{"formula": "gaseous PtI3", "case": "name: platinum triiodide", "xc": "ωB97M-V//ωB97X-D3(BJ)", "remark": "not checked against measurements; includes a large, rough spin-orbit shift; probably a little low, as the bonds to iodine come out too short", "anion vertical detachment energy [eV]": 4.04}
{"formula": "gaseous IrI(CO)", "case": "name: carbonyliodoiridium", "xc": "ωB97M-V//ωB97X-D3(BJ)", "remark": "not checked against measurements; probably a little low, as the bonds to iodine come out too short", "anion vertical detachment energy [eV]": 3.37}
{"formula": "gaseous MnI(CO)", "case": "name: carbonyliodomanganese", "xc": "r2SCAN-D4//ωB97X-D3(BJ)", "remark": "not checked against measurements; probably a little low, as the bonds to iodine come out too short", "anion vertical detachment energy [eV]": 1.82}
{"formula": "gaseous Fe(C6H6)", "case": "name: (benzene)iron", "xc": "ωB97M-V//ωB97X-D3(BJ)", "remark": "not checked against measurements; a ground state's spin is unsure; spin-contaminated", "anion vertical detachment energy [eV]": 0.24}